We ran hybrid DFT (HSE06) on a substitutional Pt dopant (Pt_{C}) in cubic diamond (C) (defect charge +1, spin magnetic moment 1 μ_B) (remark: rough, as its electronic state depends on the k-points; the force constants are rough) and found that its longitudinal force constant Φ_L(Pt–C) for the 4 C atoms nearest to Pt is 31.5 eV/Å².